Simulation summary

According to r2SCAN+U, Ba18NiHf8O36 [I4/mmm] has a crystallographic density D_x of 7.27 g/cm³ and a formation energy ΔE_cp relative to the most competing phases of 12 meV per atom.

According to HSE06, ZnAs₂O₄ [P4/mnc] has a calculated E_g^dir of 2.70 eV.

According to r2SCAN, Th₃Au₄Sn₄ intermetallic [I4̄2m] has a crystallographic density D_x of 10.32 g/cm³, a formation energy ΔE_cp relative to the most competing phases of 135 meV per atom and an E_coh of 4.63 eV/atom.

According to r2SCAN, ScGa₂Al intermetallic [P4/mmm] has a net spin moment of 0.00 μB/atom.

According to r2SCAN, the (101) surface plane of NiPt₃Si₄ (nickel platinum silicide) [Pmn2₁] (NM calculation) has a surface energy per unit area of 1.40 J m-2.

At the HSE06 level, sillenite-type Bi₁₂TiO₂₀ shows a calculated energy gap of 3.53 eV. In the lab, Bi12TiO20 (I23) shows a band gap of 3.1 eV (sillenite, single crystal).

According to RPBE, Ni6IrZn3Al2 [P1] has an E_ad of C using RPBE of 1.93 eV.

At the r2SCAN level, the (100) surface of Nb2B [I4/mcm] shows a surface energy per unit area of 2.99 J m-2.

According to r2SCAN, the (111̄) surface plane of AuVO₄ (gold vanadium oxide) [C2/c] has a surface energy per unit area of 0.39 J m-2.

At the r2SCAN+rVV10 level, NdHTe [P4/nmm] shows a crystallographic density D_x of 7.12 g/cm³ and a formation energy ΔE_cp relative to the most competing phases of 113 meV per atom.

According to HSE06, Pr₂Ti₃O₉ (praseodymium titanium oxide) [Pnma] (remark: 4f levels left out) has a calculated E_g^dir of 3.86 eV.

According to r2SCAN, Fe5Al8 [I-43m] has a crystallographic density D_x of 4.81 g/cm³, a formation energy ΔE_cp relative to the most competing phases of 46 meV per atom, an E_coh of 4.21 eV/atom and a N(E_F) of 0.39 per eV per atom.